half-Heusler SnNiTi in F4̄3m | r2SCAN | high-frequency relative permittivity: 21.4 | lattice contribution to the permittivity ε_latt: 7.08 | index of refraction (n): 4.63 | birefringence magnitude: 0.000 | reflectivity below the band gap: 0.416 | αe: 10.7 Å³ per formula unit
rokühnite (FeCl₂·2H₂O) | HSE06 | high-frequency relative permittivity: 2.80 | index of refraction (n): 1.67 | birefringence magnitude: 0.106 | reflectivity below the band gap: 0.063 | αe: 9.75 Å³ per formula unit; vs expt.: refractive index = 1.703 (at 589 nm, greatest principal value)
tetragonal Pt₄Ti₃Sb₄ in I4̄2m | r2SCAN | high-frequency relative permittivity: 17.8 | lattice contribution to the permittivity ε_latt: 3.70 | index of refraction (n): 4.22 | birefringence magnitude: 0.091 | reflectivity below the band gap: 0.381 | αe: 47.6 Å³ per formula unit
triclinic MnC₁₂N₄H₈Se₂Cl₂ in P1̄ | HSE06 | high-frequency relative permittivity: 3.40 | index of refraction (n): 1.84 | birefringence magnitude: 0.423 | reflectivity below the band gap: 0.088 | αe: 37.1 Å³ per formula unit
half-Heusler RuNbSb in F4̄3m | r2SCAN | high-frequency relative permittivity: 20.1 | lattice contribution to the permittivity ε_latt: 14.8 | index of refraction (n): 4.49 | birefringence magnitude: 0.000 | reflectivity below the band gap: 0.404 | αe: 12.1 Å³ per formula unit
orthorhombic Fe₂Cs₂P₃O₈F₇ in Aea2 | r2SCAN+U and HSE06 (remark: has imaginary modes) | high-frequency relative permittivity: 2.39 | index of refraction (n): 1.55 | birefringence magnitude: 0.067 | reflectivity below the band gap: 0.046 | αe: 26.4 Å³ per formula unit | wavenumber of the highest-lying longitudinal polar phonon: 1314 cm⁻¹
Ba2LaTaO6 in C2/m | HSE06 | high-frequency relative permittivity: 4.07 | index of refraction (n): 2.02 | birefringence magnitude: 0.017 | reflectivity below the band gap: 0.114 | αe: 19.6 Å³ per formula unit
monoclinic Cu₂CaSr₃O₆ in Cm | HSE06 | high-frequency relative permittivity: 4.19 | index of refraction (n): 2.05 | birefringence magnitude: 0.327 | reflectivity below the band gap: 0.118 | αe: 20.6 Å³ per formula unit
orthorhombic Ho₂SiO₄S in Pbcm | r2SCAN | high-frequency relative permittivity: 4.30 | lattice contribution to the permittivity ε_latt: 11.4 | index of refraction (n): 2.07 | birefringence magnitude: 0.039 | reflectivity below the band gap: 0.122 | αe: 13.7 Å³ per formula unit
tetragonal VGdO₄ in I4₁/a | r2SCAN and HSE06 | high-frequency relative permittivity: 4.40 | lattice contribution to the permittivity ε_latt: 11.4 | index of refraction (n): 2.10 | birefringence magnitude: 0.081 | reflectivity below the band gap: 0.126 | αe: 9.27 Å³ per formula unit
monoclinic BeNa₂SiO₄ in P2₁/c | HSE06 | high-frequency relative permittivity: 2.45 | index of refraction (n): 1.56 | birefringence magnitude: 0.009 | reflectivity below the band gap: 0.048 | αe: 6.66 Å³ per formula unit
cubic Cs₃SbS₃ in P2₁3 | HSE06 | high-frequency relative permittivity: 3.51 | index of refraction (n): 1.87 | birefringence magnitude: 0.000 | reflectivity below the band gap: 0.093 | αe: 29.0 Å³ per formula unit